crystal, symmetry, method, density of states within about 0.2 eV of the Fermi level [states/eV per atom], largest spin moment on one atom [μB]
Pb2FeN2, I4/mmm, rev-vdW-DF2, 0.517, 2.980